| Compound | Space group | Method | Remark | Formation energy per atom [eV atom⁻¹] |
|---|---|---|---|---|
| NbPdGe | P-6m2 | r²SCAN | - | -0.40 |
| Hf<sub>2</sub>SnSTe<sub>5</sub> | Cm | GGA-PBEsol | doubtful: it includes the strain energy of another functional's geometry | -0.61 |